| Crystal | System | Method | Remark | Result |
|---|---|---|---|---|
| gas-phase dissociation Si(OMe)3(OCH2CF3) → Si(OMe)2(OCH2CF3) + OCH3 | - | r2SCAN-D4//ωB97X-D3(BJ) | not checked against measurements | dissociation energy at 0 K 4.98 eV |
| O-site N dopant in amorphous InGaZnO (In/Ga/Zn = 1/2/1) | at an O site originally bonded to Ga at 1.84 Å, Ga at 1.93 Å, In at 2.10 Å, Zn at 2.30 Å | DD-PBE0 | a learned potential made the glass; not checked against measurements, and a related check on crystals missed; one site in one model | reaction energy ΔE for V_O (charge 0) + ½N₂ → filled site (charge -1) with EF at the conduction band minimum (negative if favourable) -0.64 eV; reaction energy ΔE for V_O (charge +2) + ½N₂ → filled site (charge -1) with EF at the conduction band minimum (negative if favourable) -2.27 eV |
| aminated monoclinic HfO₂(001) with bridging NH₂ and OH densities of 3.8 and 3.8 nm⁻² | etch step *Hf + *NH2 + HBr(g) → *Hf-Br + NH3(g) (HBr turning NH2 into NH3), 1.06 nm² cell | r2SCAN+rVV10 | not checked against measurements; a better way to the gas may need less; no saddle was found; the surface is metastable, as it has a lower form | overall energy barrier, desorption included (largest energy rise from any state to any later state) 1.24 eV |
| O/TiN(111) (1 ML in bulk-continuation N sites, 1/3 of the O present as OH) | C atom (in a molecule with no bond to the surface; bonded to 3 H and N; one of 3 alike) of intact adsorbed NMe3, coverage 1.08 per nm² | PBEsol ΔSCF on r2SCAN+rVV10 geometries | its lab check passed, but had no case like this; an idealized termination; the hole is probably overscreened in this small cell; a charge-transfer final state, so the main line may lie higher | EB(C 1s) (EF = 0, calibrated to one experimental line) 287.49 eV |